Calculated properties

Calculations on Rb2U2VS6 in C2/m with r2SCAN+rVV10 yield a net moment of 0.6 μB/atom.
Calculations on Na2Ca3Br6Cl2 in R-3m with r2SCAN+rVV10 yield a quadrupole coupling size (Ca) of 0.588 MHz, a highest NQR line (Ca) of 0.126 MHz, a field gradient Vzz (Br) of -5.20 ×10²¹ V/m², a field gradient's asymmetry (Br) of 0.46, a quadrupole coupling size (Br) of 38.8 MHz and a highest NQR line (Br) of 20.1 MHz.
Calculations on monoclinic BaGa2O4 in Cc with DFT (r2SCAN) yield an energy above hull of 58 meV/atom, a cohesive energy of 5.12 eV/atom and a density of 4.97 g/cm³.
Calculations on orthorhombic Sc5Ni6Al in Immm with DFT (r2SCAN) yield a field gradient Vzz (Al) of 0.28 ×10²¹ V/m², a field gradient's asymmetry (Al) of 0.61, a quadrupole coupling size (Al) of 0.994 MHz and a highest NQR line (Al) of 0.280 MHz.
Calculations on trigonal CaGaIrO6 in P-31c with DFT (r2SCAN) yield a net moment of 0.0 μB/atom.
Calculations on trigonal LiInAl2Cl8 in P-3m1 with r2SCAN+rVV10 shifted to the HSE06 gap yield an onset of direct absorption at 1 per μm of 5.39 eV, a theoretical onset above band gap of 0.05 eV, an onset of direct absorption at 10 per μm of 5.42 eV, a direct absorption at 589 nm of 0.00 per μm and an efficiency of an ideal solar cell 0.5 μm thick by direct absorption of 0.0 %.
With DFT (r2SCAN), we obtain for tetragonal Sc3SiN in P4/mbm a reflectance (450 nm) of 38 %, a reflectance (550 nm) of 38 %, a reflectance (633 nm) of 38 % and a reflectance (650 nm) of 39 %.
With DFT (r2SCAN), we obtain for tetragonal YMg2Rh2 in P4/mbm an interband ε2 (0.5 eV) of 21, an interband ε2 (0.75 eV) of 29, an interband ε2 (1 eV) of 39, an interband ε2 (1.25 eV) of 27, an interband ε2 (1.5 eV) of 21 and an interband ε2 (2 eV) of 22.